| Compound | Case | Method | Remark | Activation barrier (from the adsorbed state) [eV] | Transition-state energy (relative to the separated reactants) [eV] |
|---|---|---|---|---|---|
| amorphous Si3N4 with 4.3 NH2 and 4.3 NH per nm² | reaction N-H* + Al(iBu)3 → N-Al(iBu)2* + isobutane (Al(iBu)3 = triisobutylaluminium), 2.33 nm² cell | ωB97M-V//r2SCAN+rVV10 | r2SCAN+rVV10 missed its lab check on barriers; a lower path may exist; its edge-sharing tetrahedra may be unusually reactive; one patch of a glass that a learned potential made; the slab has a lower form | 1.31 | -0.78 |